compound, space group, case, functional, reciprocal of the direction-averaged inverse hole effective mass [m_e]
MgO3Zn2, "Imm2, no. 44", -2% uniaxial strain along [010], vdW-DF, 0.743
InN7Sc6, "Immm, no. 71", -, AM05, 0.384